Computed values

vdW-DF2 run on Tl2HfBr2I4 [C2/m, No. 12] finished: calculated band gap = 1.98 eV